At the rev-vdW-DF2//r²SCAN+rVV10 level, a neutral S atom on Si's site in clean Si(001)-2×1, with its top layer of P (2.36 nm² cell) (remark: r2SCAN+rVV10 missed its lab check; may include the trapping of the dopant's carrier; the dopant has lost some of that site's bonds) shows an E_seg, 9th → 4th layer, between dimer rows (negative if favorable) of 0.07 eV.